Calculated properties

At the v2-sregTM level, Bi2Hg(10-11) surface [P-3m1] (9.4 Å thick) shows a mean density of states in a window of roughly ±0.2 eV centred on E_F of 0.316 states/eV per atom.